Calculated properties

Pb$_2$CdSnSe$_4$ in R-3m by PET-OMat-S (machine-learned potential) => cell volume per atom 27.8 Å3/atom
Rb$_2$ZrClI$_3$Br$_2$ in Cm, [001] axis strained uniaxially by +1% by LDA => cell volume per atom 34.2 Å3/atom
LaYIrPd in F-43m by rVV10 => cell volume per atom 23.0 Å3/atom
HfTi2Te6 in P-31m, -2% biaxial strain in the (0001) plane by r2SCAN+D3(BJ) => cell volume per atom 27.6 Å3/atom
Sc$_2$Ga$_2$InN$_5$ in Immm by PBEsol => cell volume per atom 10.8 Å3/atom
TiNb$_2$Mo$_2$N$_5$ in P3m1 by PBEsol => cell volume per atom 10.1 Å3/atom
BaSrPt2Ge6 in Amm2, -1.5% uniaxial strain along [001] by HSE06 => cell volume per atom 20.9 Å3/atom
VFe$_3$ in Pm-3m, [111] axis strained uniaxially by -0.5% by CHGNet 0.3.0 (machine-learned potential) => cell volume per atom 11.1 Å3/atom
Ba$_2$SrPbS$_4$ in P2/m by PET-MAD-S 1.6 (machine-learned potential) => cell volume per atom 30.0 Å3/atom
Cd$_3$Zn$_2$STe$_4$ in Cm by PBEsol => cell volume per atom 29.5 Å3/atom
BaCoCuP$_2$ in I-4m2 by HSE06 => cell volume per atom 18.7 Å3/atom
LiNbO3-type zinc tin trioxide, [0001] axis strained uniaxially by +1.5% by rigid-ion Morse (force field) => cell volume per atom 11.1 Å3/atom
HfTiSe$_2$Te$_2$ in P-3m1, [11-20] axis strained uniaxially by +1% by rVV10 => cell volume per atom 26.6 Å3/atom
ScCuSn in P6$_3$mc by PBEsol => cell volume per atom 18.5 Å3/atom
PbGeSi$_4$ in Cm by PBEsol (remark: doubtful: it relaxed to a cell whose proportions differ from the given one's by over 8%) => cell volume per atom 23.1 Å3/atom
Cs$_2$ZnMgI$_2$Br$_4$ in I4/mmm by r2SCAN => cell volume per atom 34.4 Å3/atom